Relaxed structures from a DFT study of SiH2I adsorbed on Ni/Si-terminated NiSi(111) precovered with 1.9 dmap per nm²

They can include metastable forms and reference structures, such as a clean host or a free molecule. Learned potentials proposed many of the starting structures, and made any amorphous part.

A slab (C15H38IN3Ni56O3Si65), relaxed in rev-vdW-DF2 with the first 68 atoms held:
181
Lattice="12.7812 0 0 -2.3901 12.0786 0 0 0 27.5" pbc="T T F"
Si 12.391 1.375 6
Si 5.402 4.395 6
Si 11.195 7.415 6
Si 4.207 10.434 6
Ni 7.761 0.351 6.214
Ni 0.773 3.371 6.214
Ni 6.566 6.391 6.214
Ni -0.422 9.41 6.214
Si 2.795 2.331 6.349
Si 8.588 5.351 6.349
Si 1.6 8.37 6.349
Si 7.393 11.39 6.349
Si 8.068 2.721 6.425
Si 1.08 5.741 6.425
Si 6.873 8.76 6.425
Si -0.115 11.78 6.425
Ni 10.09 1.681 6.56
Ni 3.102 4.701 6.56
Ni 8.895 7.721 6.56
Ni 1.907 10.74 6.56
Si 5.46 0.657 6.774
Si 11.253 3.677 6.774
Si 4.265 6.697 6.774
Si 10.058 9.716 6.774
Ni 4.741 2.824 7.511
Ni 10.534 5.844 7.511
Ni 3.546 8.863 7.511
Ni 9.339 11.883 7.511
Ni 1.213 1.257 7.78
Ni 7.007 4.277 7.78
Ni 0.018 7.296 7.78
Ni 5.811 10.316 7.78
Si 7.483 0.404 8.517
Si 0.494 3.424 8.517
Si 6.288 6.443 8.517
Si -0.701 9.463 8.517
Ni 8.646 2.4 8.731
Ni 1.658 5.42 8.731
Ni 7.451 8.439 8.731
Ni 0.463 11.459 8.731
Si 10.668 1.36 8.866
Si 3.16 1.75 8.942
Si 3.68 4.379 8.866
Si 8.953 4.77 8.942
Si 9.473 7.399 8.866
Si 1.965 7.789 8.942
Si 2.485 10.419 8.866
Si 7.758 10.809 8.942
Ni 5.182 0.71 9.077
Ni 10.975 3.73 9.077
Ni 3.987 6.749 9.077
Ni 9.78 9.769 9.077
Si 6.345 2.706 9.291
Si -0.643 5.725 9.291
Si 5.15 8.745 9.291
Si -1.838 11.765 9.291
Ni -0.167 1.853 10.028
Ni 5.627 4.873 10.028
Ni -1.362 7.892 10.028
Ni 4.432 10.912 10.028
Ni 9.087 0.286 10.296
Ni 2.099 3.305 10.296
Ni 7.892 6.325 10.296
Ni 0.903 9.345 10.296
Si 8.368 2.453 11.033
Si 1.38 5.472 11.033
Si 7.173 8.492 11.033
Si 0.185 11.512 11.033
Ni 3.735 1.437 11.246
Ni 9.529 4.468 11.247
Ni 2.537 7.485 11.24
Ni 8.325 10.501 11.27
Si 5.769 0.378 11.418
Si 11.018 0.801 11.435
Si 11.541 3.401 11.415
Si 4.035 3.817 11.437
Si 4.556 6.413 11.43
Si 9.823 6.835 11.512
Ni 4.847 8.764 11.539
Si 10.332 9.406 11.452
Si 2.842 9.858 11.458
Ni -2.147 11.772 11.522
Ni 6.063 2.755 11.589
Ni -0.942 5.759 11.574
Si 1.442 1.703 11.739
Si 7.254 4.734 11.731
Si 0.255 7.747 11.743
Si 6.029 10.771 11.762
Ni 7.717 0.91 12.59
Ni 0.631 3.927 12.714
Ni 6.428 6.93 12.719
Ni -0.538 9.957 12.69
Ni 2.967 5.364 12.85
Ni 9.962 2.323 12.887
Ni 1.758 11.398 12.871
Ni 8.767 8.358 12.967
Ni 11.561 0.397 13.623
Si 3.39 1.376 13.629
Ni 4.514 3.438 13.634
Si 9.176 4.35 13.627
Si 2.196 7.399 13.612
Si 7.977 10.406 13.64
Ni 3.369 9.499 13.668
Ni 10.317 6.451 13.771
Si 5.452 8.636 13.806
Si -1.551 11.616 13.779
Ni 1.082 1.693 13.916
Ni 6.815 4.561 13.882
Si -0.383 5.562 13.887
Ni -0.134 7.733 13.921
Si 6.414 2.33 13.951
Ni 5.656 10.816 13.962
Si 3.706 11.929 13.969
Si 11.859 2.706 14.057
Si 4.847 5.69 14.114
Si 10.686 8.802 14.166
Si 1.172 9.597 14.225
Si 9.397 0.554 14.252
Si 2.353 3.615 14.263
Si 8.069 6.483 14.254
O 4.451 6.333 15.638
O 11.795 3.22 15.685
O 10.5 9.636 15.673
H 9.789 3.262 16.08
H -0.367 11.357 16.19
N 7.763 6.614 16.343
H 6.219 8.066 16.278
N 1.089 9.823 16.27
H 3.143 10.331 16.327
H 2.024 11.733 16.317
N 9.415 0.725 16.369
H 8.61 8.542 16.434
H 7.312 0.739 16.534
H 11.504 0.919 16.454
H 8.043 2.353 16.452
H 7.372 4.531 16.485
H 9.781 7.202 16.471
H 0.593 7.762 16.519
H 6.218 10.85 16.519
H 8.005 10.934 16.519
C 10.73 2.938 16.571
Si 1.981 3.359 16.584
H 2.326 8.141 16.565
H 9.073 5.028 16.689
C 2.191 10.722 16.714
C 5.227 6.215 16.821
C 6.447 7.144 16.841
C 8.801 7.542 16.837
C -1.475 9.604 16.843
C -0.185 10.441 16.778
C 8.164 1.347 16.87
C 10.63 1.432 16.888
H 5.536 5.162 16.947
C 8.037 5.283 16.93
C 1.333 8.487 16.882
C 7.088 11.412 16.89
H 1.131 2.199 16.992
H -1.229 8.554 17.096
H 1.527 4.542 17.398
H 11.118 4.807 17.59
I 4.135 2.615 17.744
C 10.973 3.746 17.841
H 0.043 10.757 17.811
H 2.206 10.76 17.816
H 10.353 11.298 17.81
H 3.378 6.034 17.924
H 6.633 7.426 17.894
H 8.789 7.555 17.942
H 10.638 1.278 17.984
H 8.182 1.391 17.974
H 7.904 5.327 18.026
C 4.322 6.588 17.995
H 4.102 7.668 17.984
H 1.294 8.575 17.981
H 9.488 9.761 18.043
C 10.481 10.218 17.982
H 7.093 11.44 17.995
H 11.887 3.39 18.342
H 10.129 3.65 18.542
H -1.794 10.079 18.949
H 4.803 6.336 18.952

A slab (C15H38IN3Ni56O3Si65), relaxed in rev-vdW-DF2 with the first 68 atoms held:
181
Lattice="12.7812 0 0 -2.3901 12.0786 0 0 0 27.5" pbc="T T F"
Si 12.391 1.375 6
Si 5.402 4.395 6
Si 11.195 7.415 6
Si 4.207 10.434 6
Ni 7.761 0.351 6.214
Ni 0.773 3.371 6.214
Ni 6.566 6.391 6.214
Ni -0.422 9.41 6.214
Si 2.795 2.331 6.349
Si 8.588 5.351 6.349
Si 1.6 8.37 6.349
Si 7.393 11.39 6.349
Si 8.068 2.721 6.425
Si 1.08 5.741 6.425
Si 6.873 8.76 6.425
Si -0.115 11.78 6.425
Ni 10.09 1.681 6.56
Ni 3.102 4.701 6.56
Ni 8.895 7.721 6.56
Ni 1.907 10.74 6.56
Si 5.46 0.657 6.774
Si 11.253 3.677 6.774
Si 4.265 6.697 6.774
Si 10.058 9.716 6.774
Ni 4.741 2.824 7.511
Ni 10.534 5.844 7.511
Ni 3.546 8.863 7.511
Ni 9.339 11.883 7.511
Ni 1.213 1.257 7.78
Ni 7.007 4.277 7.78
Ni 0.018 7.296 7.78
Ni 5.811 10.316 7.78
Si 7.483 0.404 8.517
Si 0.494 3.424 8.517
Si 6.288 6.443 8.517
Si -0.701 9.463 8.517
Ni 8.646 2.4 8.731
Ni 1.658 5.42 8.731
Ni 7.451 8.439 8.731
Ni 0.463 11.459 8.731
Si 10.668 1.36 8.866
Si 3.16 1.75 8.942
Si 3.68 4.379 8.866
Si 8.953 4.77 8.942
Si 9.473 7.399 8.866
Si 1.965 7.789 8.942
Si 2.485 10.419 8.866
Si 7.758 10.809 8.942
Ni 5.182 0.71 9.077
Ni 10.975 3.73 9.077
Ni 3.987 6.749 9.077
Ni 9.78 9.769 9.077
Si 6.345 2.706 9.291
Si -0.643 5.725 9.291
Si 5.15 8.745 9.291
Si -1.838 11.765 9.291
Ni -0.167 1.853 10.028
Ni 5.627 4.873 10.028
Ni -1.362 7.892 10.028
Ni 4.432 10.912 10.028
Ni 9.087 0.286 10.296
Ni 2.099 3.305 10.296
Ni 7.892 6.325 10.296
Ni 0.903 9.345 10.296
Si 8.368 2.453 11.033
Si 1.38 5.472 11.033
Si 7.173 8.492 11.033
Si 0.185 11.512 11.033
Ni 2.545 7.493 11.234
Ni 3.695 1.448 11.287
Ni 9.523 4.467 11.268
Ni 8.349 10.495 11.255
Si 5.712 0.377 11.421
Si 11.04 0.779 11.444
Si 11.563 3.405 11.396
Si 4.045 3.803 11.442
Si 4.591 6.427 11.405
Si 9.827 6.843 11.446
Si 2.835 9.868 11.421
Ni 6.045 2.722 11.542
Si 10.373 9.426 11.461
Ni -2.128 11.772 11.547
Ni -0.926 5.766 11.583
Ni 4.873 8.79 11.567
Si 7.22 4.733 11.749
Si 6.073 10.763 11.729
Si 0.243 7.772 11.754
Si 1.404 1.736 11.898
Ni 0.718 3.941 12.647
Ni 6.515 6.944 12.595
Ni 7.629 0.864 12.661
Ni 9.91 2.307 12.806
Ni 2.98 5.373 12.776
Ni -0.563 9.964 12.82
Ni 8.765 8.371 12.898
Ni 1.757 11.384 12.893
Si 9.16 4.352 13.628
Si 2.184 7.365 13.58
Ni 3.346 9.447 13.587
Ni 11.518 0.444 13.661
Si 3.411 1.4 13.672
Ni 4.579 3.457 13.662
Ni 10.316 6.435 13.65
Si 8.022 10.43 13.659
Si 6.657 2.546 13.815
Si -1.549 11.724 13.812
Si 11.834 2.827 13.887
Ni 6.834 4.742 13.935
Si -0.511 5.413 13.939
Ni -0.135 7.644 13.934
Si 5.245 8.358 13.937
Ni 5.688 10.589 13.884
Si 4.874 5.861 14.007
Si 3.72 11.722 14.016
Si 10.641 8.724 14.136
Si 9.288 0.533 14.249
Ni 1.103 1.852 14.217
Si 2.407 3.775 14.288
Si 8.151 6.588 14.25
Si 1.226 9.534 14.278
O 6.05 0.182 15.625
O 10.462 9.204 15.758
O 2.39 4.315 15.875
H 4.044 0.036 15.992
H 8.457 9.287 16.215
N 8.084 6.691 16.337
H 3.562 9.953 16.345
H 11.756 1.179 16.405
Si 8.882 1.403 16.402
H -0.559 3.523 16.4
H 0.717 5.385 16.395
H 2.64 7.808 16.387
N 1.488 9.59 16.381
N 0.903 2.043 16.532
H 7.259 4.734 16.451
H 9.045 4.802 16.516
H 5.98 6.728 16.503
H 10.172 6.876 16.451
H 0.87 7.572 16.519
H 6.733 8.346 16.465
C 2.613 11.894 16.509
H 0.301 0.026 16.597
C 9.399 8.892 16.647
H -0.052 11.033 16.57
H 7.593 2.105 16.676
C 1.332 4.551 16.791
C 8.119 5.29 16.849
C 6.837 7.324 16.848
C 1.715 8.196 16.839
H -0.554 9.369 16.831
C 2.674 10.389 16.829
C -0.071 1.008 16.916
H 9.959 2.345 16.865
H 2.94 2.458 16.949
C 9.293 7.375 16.891
H 2.475 0.742 16.96
C 0.371 3.348 16.968
C 0.25 10.083 17.024
C 2.159 1.748 17.236
H 5.104 1.736 17.495
C 5.127 0.67 17.763
H 9.794 10.662 17.846
H 2.667 5.817 17.925
H 1.802 8.191 17.939
H 2.761 10.232 17.92
H 12.549 1.016 18.014
H 0.093 3.28 18.041
H 8.084 5.314 17.952
H 9.286 7.176 17.978
H 6.862 7.338 17.952
C 9.671 9.583 17.98
C 1.965 4.992 18.109
H 0.412 10.213 18.109
I 6.565 11.664 18.162
H 6.079 0.456 18.27
H 2.006 1.781 18.335
H 10.579 9.17 18.447
H 4.306 0.457 18.465
H 2.523 4.169 18.578
H 8.828 9.423 18.666
H 1.191 5.333 18.813

A slab (C15H38IN3Ni56O3Si65), relaxed in rev-vdW-DF2 with the first 68 atoms held:
181
Lattice="12.7812 0 0 -2.3901 12.0786 0 0 0 27.5" pbc="T T F"
Si 12.391 1.375 6
Si 5.402 4.395 6
Si 11.195 7.415 6
Si 4.207 10.434 6
Ni 7.761 0.351 6.214
Ni 0.773 3.371 6.214
Ni 6.566 6.391 6.214
Ni -0.422 9.41 6.214
Si 2.795 2.331 6.349
Si 8.588 5.351 6.349
Si 1.6 8.37 6.349
Si 7.393 11.39 6.349
Si 8.068 2.721 6.425
Si 1.08 5.741 6.425
Si 6.873 8.76 6.425
Si -0.115 11.78 6.425
Ni 10.09 1.681 6.56
Ni 3.102 4.701 6.56
Ni 8.895 7.721 6.56
Ni 1.907 10.74 6.56
Si 5.46 0.657 6.774
Si 11.253 3.677 6.774
Si 4.265 6.697 6.774
Si 10.058 9.716 6.774
Ni 4.741 2.824 7.511
Ni 10.534 5.844 7.511
Ni 3.546 8.863 7.511
Ni 9.339 11.883 7.511
Ni 1.213 1.257 7.78
Ni 7.007 4.277 7.78
Ni 0.018 7.296 7.78
Ni 5.811 10.316 7.78
Si 7.483 0.404 8.517
Si 0.494 3.424 8.517
Si 6.288 6.443 8.517
Si -0.701 9.463 8.517
Ni 8.646 2.4 8.731
Ni 1.658 5.42 8.731
Ni 7.451 8.439 8.731
Ni 0.463 11.459 8.731
Si 10.668 1.36 8.866
Si 3.16 1.75 8.942
Si 3.68 4.379 8.866
Si 8.953 4.77 8.942
Si 9.473 7.399 8.866
Si 1.965 7.789 8.942
Si 2.485 10.419 8.866
Si 7.758 10.809 8.942
Ni 5.182 0.71 9.077
Ni 10.975 3.73 9.077
Ni 3.987 6.749 9.077
Ni 9.78 9.769 9.077
Si 6.345 2.706 9.291
Si -0.643 5.725 9.291
Si 5.15 8.745 9.291
Si -1.838 11.765 9.291
Ni -0.167 1.853 10.028
Ni 5.627 4.873 10.028
Ni -1.362 7.892 10.028
Ni 4.432 10.912 10.028
Ni 9.087 0.286 10.296
Ni 2.099 3.305 10.296
Ni 7.892 6.325 10.296
Ni 0.903 9.345 10.296
Si 8.368 2.453 11.033
Si 1.38 5.472 11.033
Si 7.173 8.492 11.033
Si 0.185 11.512 11.033
Ni 3.721 1.44 11.241
Ni 9.521 4.467 11.257
Ni 2.511 7.486 11.324
Ni 8.334 10.518 11.256
Si 5.757 0.394 11.41
Si 11.021 0.805 11.436
Si 11.538 3.389 11.404
Si 4.569 6.425 11.424
Si 9.841 6.824 11.407
Si 10.368 9.449 11.393
Si 2.83 9.875 11.417
Si 4.03 3.83 11.48
Ni 6.041 2.744 11.556
Ni -0.93 5.738 11.551
Ni 4.856 8.792 11.572
Ni -2.135 11.804 11.557
Si 6.048 10.783 11.74
Si 1.45 1.718 11.84
Si 7.229 4.737 11.762
Si 0.203 7.759 11.883
Ni 0.721 3.903 12.566
Ni 6.502 6.955 12.618
Ni -0.48 9.954 12.624
Ni 7.604 0.898 12.742
Ni 8.739 8.362 12.778
Ni 1.769 11.428 12.833
Ni 9.912 2.325 12.853
Ni 3.002 5.429 12.918
Ni 11.465 0.401 13.643
Si 3.483 1.411 13.615
Si 9.155 4.394 13.632
Ni 10.328 6.443 13.585
Ni 3.286 9.487 13.609
Si 7.956 10.375 13.636
Ni 4.568 3.521 13.701
Si 2.155 7.434 13.693
Si 6.61 2.584 13.849
Si 11.877 2.809 13.9
Ni 6.851 4.77 13.943
Si -0.483 5.39 13.897
Si 5.216 8.415 13.883
Si 10.654 8.809 13.885
Ni 5.632 10.642 13.899
Si -1.79 11.373 13.878
Ni 1.057 1.578 14.107
Si 3.62 11.75 14.113
Si 9.288 0.513 14.242
Si 2.347 3.649 14.192
Si 4.922 5.924 14.175
Si 8.164 6.656 14.245
Ni -0.143 7.696 14.18
Si 1.141 9.726 14.289
O 5.828 0.084 15.751
H 0.949 1.315 15.801
O 8.196 7.078 15.872
O 1.034 10.073 15.923
H 9.331 2.987 16.134
H -0.767 11.049 16.112
Si 1.855 2.557 16.169
H 6.468 8.154 16.16
H 5.106 11.009 16.164
N 9.183 0.875 16.299
H 10.897 2.129 16.278
H 7.315 1.846 16.427
H 10.358 6.958 16.381
N 4.926 6.129 16.548
H 3.15 7.219 16.459
N -0.472 7.788 16.522
H 10.791 9.211 16.508
C 9.857 2.16 16.629
H 4.826 4.02 16.599
H -1.102 5.771 16.582
C 4.499 11.819 16.638
H 8.58 11.859 16.584
H 3.254 4.865 16.691
C 7.112 7.441 16.713
H 4.581 8.223 16.696
C -0.133 10.344 16.692
H 7.09 10.89 16.733
H 3.058 1.963 16.829
H 6.838 5.303 16.777
C 7.794 0.959 16.872
H 1.131 6.484 16.885
C 11.312 6.761 16.882
C 4.299 4.888 17.024
C 4.111 7.272 16.977
H 1.515 8.237 17.048
C -1 9.086 16.985
C 7.55 11.858 16.968
C 6.292 6.2 17.113
C 0.771 7.46 17.238
H 8.333 8.986 17.608
H 9.851 2.303 17.722
H 3.242 10.433 17.698
H 0.889 11.931 17.737
C 7.697 8.149 17.93
C 3.904 11.278 17.929
H 7.923 1.144 17.954
H 11.156 6.761 17.981
C 0.292 11.041 17.975
I 0.519 3.455 18.139
H 4.321 4.841 18.13
H 3.948 7.248 18.073
H -1.171 9.019 18.081
H 7.548 12.029 18.057
H 6.195 6.147 18.218
H 0.582 7.388 18.329
H 3.309 12.053 18.438
H 8.317 7.452 18.516
H -0.596 11.356 18.546
H 6.895 8.534 18.579
H 0.89 10.366 18.607
H 4.701 10.943 18.612

A slab (C15H38IN3Ni56O3Si65), relaxed in rev-vdW-DF2 with the first 68 atoms held:
181
Lattice="12.7812 0 0 -2.3901 12.0786 0 0 0 27.5" pbc="T T F"
Si 12.391 1.375 6
Si 5.402 4.395 6
Si 11.195 7.415 6
Si 4.207 10.434 6
Ni 7.761 0.351 6.214
Ni 0.773 3.371 6.214
Ni 6.566 6.391 6.214
Ni -0.422 9.41 6.214
Si 2.795 2.331 6.349
Si 8.588 5.351 6.349
Si 1.6 8.37 6.349
Si 7.393 11.39 6.349
Si 8.068 2.721 6.425
Si 1.08 5.741 6.425
Si 6.873 8.76 6.425
Si -0.115 11.78 6.425
Ni 10.09 1.681 6.56
Ni 3.102 4.701 6.56
Ni 8.895 7.721 6.56
Ni 1.907 10.74 6.56
Si 5.46 0.657 6.774
Si 11.253 3.677 6.774
Si 4.265 6.697 6.774
Si 10.058 9.716 6.774
Ni 4.741 2.824 7.511
Ni 10.534 5.844 7.511
Ni 3.546 8.863 7.511
Ni 9.339 11.883 7.511
Ni 1.213 1.257 7.78
Ni 7.007 4.277 7.78
Ni 0.018 7.296 7.78
Ni 5.811 10.316 7.78
Si 7.483 0.404 8.517
Si 0.494 3.424 8.517
Si 6.288 6.443 8.517
Si -0.701 9.463 8.517
Ni 8.646 2.4 8.731
Ni 1.658 5.42 8.731
Ni 7.451 8.439 8.731
Ni 0.463 11.459 8.731
Si 10.668 1.36 8.866
Si 3.16 1.75 8.942
Si 3.68 4.379 8.866
Si 8.953 4.77 8.942
Si 9.473 7.399 8.866
Si 1.965 7.789 8.942
Si 2.485 10.419 8.866
Si 7.758 10.809 8.942
Ni 5.182 0.71 9.077
Ni 10.975 3.73 9.077
Ni 3.987 6.749 9.077
Ni 9.78 9.769 9.077
Si 6.345 2.706 9.291
Si -0.643 5.725 9.291
Si 5.15 8.745 9.291
Si -1.838 11.765 9.291
Ni -0.167 1.853 10.028
Ni 5.627 4.873 10.028
Ni -1.362 7.892 10.028
Ni 4.432 10.912 10.028
Ni 9.087 0.286 10.296
Ni 2.099 3.305 10.296
Ni 7.892 6.325 10.296
Ni 0.903 9.345 10.296
Si 8.368 2.453 11.033
Si 1.38 5.472 11.033
Si 7.173 8.492 11.033
Si 0.185 11.512 11.033
Ni 3.733 1.442 11.25
Ni 9.519 4.466 11.262
Ni 2.538 7.489 11.252
Ni 8.328 10.506 11.258
Si 5.766 0.379 11.427
Si 11.028 0.791 11.439
Si 11.524 3.385 11.426
Si 4.573 6.43 11.411
Si 9.836 6.825 11.45
Si 10.342 9.42 11.435
Si 4.035 3.816 11.461
Ni -0.936 5.741 11.549
Si 2.837 9.863 11.477
Ni -2.131 11.773 11.54
Ni 6.055 2.75 11.586
Ni 4.857 8.795 11.591
Si 1.445 1.703 11.744
Si 0.247 7.747 11.738
Si 7.234 4.74 11.759
Si 6.037 10.78 11.766
Ni 7.714 0.897 12.612
Ni 6.508 6.932 12.607
Ni 0.625 3.927 12.688
Ni -0.562 9.965 12.71
Ni 2.949 5.389 12.823
Ni 9.945 2.304 12.882
Ni 8.75 8.335 12.856
Ni 1.751 11.421 12.877
Ni 11.561 0.378 13.627
Si 3.387 1.422 13.636
Si 9.148 4.348 13.647
Si 2.175 7.421 13.631
Si 7.983 10.358 13.631
Ni 4.509 3.49 13.677
Ni 10.323 6.411 13.658
Ni 3.311 9.511 13.709
Si -1.545 11.621 13.838
Ni 1.083 1.717 13.918
Si 6.425 2.359 13.943
Ni 6.827 4.613 13.925
Si -0.383 5.561 13.862
Ni -0.148 7.737 13.904
Si 5.273 8.416 13.949
Si 4.901 5.841 13.962
Ni 5.649 10.677 13.957
Si 3.724 11.892 13.974
Si 11.842 2.693 14.062
Si 10.593 8.714 14.111
Si 9.392 0.493 14.255
Si 2.312 3.675 14.266
Si 8.109 6.582 14.307
Si 1.112 9.636 14.268
O 11.727 3.255 15.655
O 10.374 9.27 15.699
O 7.92 6.999 15.915
H 9.694 3.271 15.99
N 9.442 0.692 16.346
H 6.038 6.177 16.311
N 0.963 9.892 16.325
H 1.29 11.993 16.274
H -0.911 8.012 16.384
H -0.837 11.002 16.444
H 2.774 10.988 16.367
H 7.338 0.577 16.507
H 11.515 1.016 16.523
H 7.979 2.239 16.469
C 10.632 2.99 16.518
Si 2.148 4.386 16.494
H 6.408 10.762 16.493
H 8.182 10.974 16.527
H 1.093 7.783 16.644
H 2.655 8.641 16.636
C -1.442 8.936 16.697
C 1.741 11.099 16.724
C 8.152 1.227 16.857
C 10.592 1.494 16.886
H 0.922 5.149 16.898
H 3.339 5.186 16.926
C 6.927 6.553 16.857
C -0.428 10.079 16.886
C 7.224 11.388 16.876
H 7.836 4.612 16.994
H 6.596 8.642 16.955
C 1.606 8.701 16.957
H 10.84 4.926 17.443
C 10.802 3.871 17.749
C 7.543 5.427 17.674
C 6.496 7.795 17.651
H 9.817 7.883 17.787
H 1.729 11.193 17.823
H 4.847 9.863 17.877
H 8.171 1.245 17.961
H 10.553 1.379 17.985
I 2.152 2.394 18.048
C 10.577 8.652 17.985
H -0.28 10.263 17.966
H 7.204 11.418 17.978
N 5.113 7.794 18.131
H 1.552 8.809 18.053
H 8.442 5.789 18.195
H 11.74 3.617 18.266
H 10.065 9.562 18.338
H 9.961 3.734 18.446
H 6.845 5.02 18.419
H 7.212 7.969 18.494
H 4.915 5.759 18.648
C 4.788 9.104 18.672
H -1.526 8.299 18.777
C 4.832 6.751 19.107
H 3.764 9.1 19.071
H 3.797 6.859 19.465
H 5.473 9.411 19.5
H 5.512 6.795 19.991
